With rev-vdW-DF2, we obtain for the band of the symmetric C-H stretch of CH3 bonded to C (2 modes per cell) at the reacting site after the step O-H* + Ru(EtCp)(dmpd) → O-Ru(dmpd)* + EtCpH (dmpd = 2,4-dimethylpentadienyl) on (101) surface of α-cristobalite SiO2 with 4.9 Q³ silanols/nm² (1.6 nm² cell) (remark: not checked against measurements; the product may have lower forms) an infrared intensity (per cell, field normal to the surface) of 11 km/mol.